Calculated properties

crystal  case  theory  nuclear quadrupole coupling constant CQ of ⁷³Ge [MHz]  local spin population from Voronoi analysis [electrons]
argutite (GeO₂)  complex of gallium on the germanium site and silicon on the germanium site, charge 0, spin 1/2, about Cs symmetry, nucleus: Ge with 6 O at 1.88 to 1.93 Å, 4.29 Å from the atom with the most spin  DD-PBE0 on HSE06 geometries  15.7  -0.001